Q: What does PBEsol+DMFT give for B2 CoHf (Pm-3m)?
A: The largest lasting moment of a d shell in the paramagnet is 0.503 μB, the largest instantaneous moment of a d shell is 1.495 μB and the mass enhancement of the quasiparticles is 1.752.